First-principles data

PET-OMat-S (machine-learned potential) gives ordered Sn₁.₅Ge₁.₅N₄ (space group R3) (remark: without LO-TO splitting) a highest Γ-point phonon frequency of 780 cm⁻¹.
MACE-MPA-0 (machine-learned potential) predicts that Fe₂BiScO₆ (space group R3) (remark: without LO-TO splitting) has a highest Γ-point phonon frequency of 569 cm⁻¹.
PET-OMat-S (machine-learned potential) gives CoIn2TiO6 (space group P-6m2) (remark: without LO-TO splitting) a highest Γ-point phonon frequency of 669 cm⁻¹.
SevenNet-l3i5 (machine-learned potential) predicts that In₂CO (space group P3m1) (remark: without LO-TO splitting) has a highest Γ-point phonon frequency of 593 cm⁻¹.